## C_i at the asymmetric 64° GB (8 9̄ 1 12)/(3 2 5̄ 1̄8), hcp Ru, site no. 44 of 106 in order of increasing energy from a machine-learning potential, 0.8 solutes per nm²
DFT-r2SCAN results
shortest C-Ru distance: 1.97 Å
Bader charge of the C solute: -0.81 e
Voronoi volume of the C solute: 9.3 Å³